Computed values

DFT (PBEsol) gives silicon incorporated on the ruthenium sublattice at the Σ5 (310) symmetric tilt grain boundary about [001] in CsCl-type RuAl (boundary loaded with 1.18 solute atoms per nm²) (remark: not checked against measurements) an E_seg at the most stable site vs. the same site type in bulk RuAl (negative if bound) of -1.66 eV.